DFT results

At the PBEsol + non-self-consistent spin-orbit coupling on rescaled r2SCAN geometries level, a free-standing 1.58 nm diameter [2-1-10] nanowire of MoP (P-6m2) (44 atoms per repeat, as Mo22P22, 300 K, current along the wire) (remark: not checked against measurements; functionals differ widely on its moments; the k-mesh may miscount a channel) shows a ballistic electrical conductance for a chemical potential shift of -0.2 eV of 9.69 G₀, a ballistic electrical conductance for a chemical potential shift of -0.1 eV of 9.77 G₀, a ballistic electrical conductance for a chemical potential shift of +0.1 eV of 12.0 G₀ and a ballistic electrical conductance for a chemical potential shift of +0.2 eV of 10.3 G₀.
At the r2SCAN with a full core hole level, an O atom (neighbours Zn at 2.04 Å (which has 4 O), Zn at 2.07 Å (4 O), In at 2.15 Å (5 O), In at 2.21 Å (6 O); 2.74 Å from the defect) at an O vacancy (charge 0; the missing O was bonded to 2 In and 2 Zn; nearest metals Zn at 1.6 Å, In at 2.0 Å, Zn at 2.1 Å, In at 2.3 Å and Zn at 3.4 Å) in non-crystalline In-Zn oxide of metal composition In:Zn = 1:1 (remark: such values missed their lab check; a learned potential made the glass; it may ionize in a larger cell) shows an O K-edge absorption onset shift relative to the same atom without the defect of -0.35 eV and an O K-edge XAS spectral centroid relative to that of the same atom in the absence of the defect of -0.17 eV.
At the PBEsol ΔSCF on r2SCAN+rVV10 geometries level, an F atom (bonded to 3 Ru of the surface) of the adsorbed product of the step MoF6 → MoF5* + F* on adsorbate-free Ru(0001) (adsorption density 0.99 nm⁻²) (remark: its lab check passed, but had no case like this; the product may have lower forms) shows a F 1s BE (vs. E_F, one-point calibration to experiment) of 683.33 eV.
According to scalar-relativistic LDA, a single gas-phase pair of neutral In and Ta atoms (zero of energy at infinitely separated atoms, lowest electronic state obtained) (remark: not checked against measurements) has an E_int at R = 0.4 Å of 7942.1 eV, an E_int at R = 0.45 Å of 5470.1 eV, an E_int at R = 0.5 Å of 3871.3 eV, an E_int at R = 0.6 Å of 2093.4 eV, an E_int at R = 0.7 Å of 1195.8 eV and an E_int at R = 0.8 Å of 699.4 eV.
At the r2SCAN+SOC + Boltzmann transport with a constant mean free path level, monoclinic RhBi2 (P2_1/c) (after r2SCAN structural relaxation, unit cell with b < a < c) (remark: the same calculation in r2SCAN missed its lab check; its Fermi surface is small, so slight doping could change this greatly; so anisotropic that a polycrystal's value can lie far from the mean) shows an ordinary ⟨R_H⟩ (295 K, B → 0, orientation average) of 47.7 ×10⁻¹⁰ m³/C.
At the r2SCAN+rVV10 level, Mo(CO)6 adsorbed on a full inhibitor layer of (dimethylamino)trimethylsilane (bound by SiMe3(NMe2) → SiC5H14N* + ½ H2; 2.0 per nm²) on clean molybdenum (110) surface (slab cell with a surface area of 1.54 nm²) (remark: not checked against measurements; it binds more strongly between the inhibitors; its electronic state is in doubt) shows an adsorption energy of the intact molecule, negative when bound of -0.33 eV.
At the HISS level, hafnium-site yttrium (YHf) in polar orthorhombic hafnium oxide (Pca2_1) (μ_tot(q = 0) = 1 μB, μ_tot(q = -1) = 0 μB) (remark: the same atoms are lower as another defect) shows a generalized coordinate change ΔQ, charge states 0/-1 of 3.52 amu^½ Å and a maximum ionic displacement between the 0 and -1 charge states of 0.16 Å.
At the r2SCAN level, the intrinsic stacking fault on (111) in ZnTe (F-43m) (with 10×10²⁰ free holes per cm³) shows an excess volume per unit fault area, ΔV/A of 0.04 Å.
According to transition-state theory on CCSD(T)//PBE0-D3(BJ), the gas-phase reaction P(NEtMe)3 → PH(NEtMe)2 + MeN=CHMe (remark: not checked against measurements) has a decadic logarithm of k∞ in s⁻¹ at a temperature of 200 °C of -16.6, a decadic logarithm of k∞ in s⁻¹ at a temperature of 300 °C of -11.3 and a decadic logarithm of k∞ in s⁻¹ at a temperature of 400 °C of -7.6.
At the LDA level, polar orthorhombic (Pca21) HfO2 with La on 6.25% of the cation sites and compensating vacancies on 1.56% of the O sites (stress-free cell, one SQS of composition Hf30La2O63, uniform +P to -P reversal, polar ↔ spacer layers) (remark: not checked against measurements) shows an energy of the switched state referenced to the as-built state, dopants staying on the same sites of 30.4 meV per formula unit and a spontaneous polarization P_s (half the switched charge along c) of 49.7 μC cm⁻².
At the HSE06 (relaxed in HSE06) level, H interstitial in amorphous InGaZnO4 (cooling rate 270 K/ps) (E_F at the CBM, referenced to ½H2) (remark: a learned potential made the glass; not checked against measurements; some of its traps are shallow in r2SCAN, and may ionise in a larger cell) shows a std. dev. of formation energy over sites, q = -1 of 0.46 eV.
At the rev-vdW-DF2 level, CH3N(C)CH2CO adsorbed on the Ni(111) surface shows a Bader charge on the adsorbate (net) of -0.62 e, a ΔΦ_ads at an area of 0.85 nm² per adsorbate of -1.21 eV and an upper end of the adsorbate's harmonic vibrational spectrum of 3040 cm-1.